First-principles data

Q: What does HSE06 hybrid DFT give for BaO4SiSr (space group P2_12_12_1, orthorhombic)?
A: The calculated minimum direct band gap is 6.63 eV and the calculated band gap including spin-orbit coupling is 6.63 eV.

Q: What does r2SCAN+U give for F6MoNa (space group C2/m, monoclinic)?
A: The DOS effective mass md* of the conduction band is 14 m_0, the CB effective density of states at room temperature is 1.4e+21 per cm³, the CB1–CB2 separation within the CBM spin channel is 0.00 eV, the energy of the opposite-spin conduction band minimum above the CBM is 0.54 eV, the m*_DOS,h is 20 m_0 and the effective valence band density of states (300 K) is 2.3e+21 per cm³.

Task: estimate the r2SCAN + spin-orbit coupling result for Bi2CdGeO6 (space group Pbcn, orthorhombic).
Answer: SOC-induced valence-band spin splitting 0.00 meV, spin-splitting parameter α of the valence band 0.00 eV Å, conduction band spin-splitting energy 0.00 meV and CB spin-splitting coefficient α 0.00 eV Å

Task: estimate the HSE06 hybrid DFT result for Br8NaPb2Y (space group P2/m, monoclinic).
Answer: calculated band gap 4.04 eV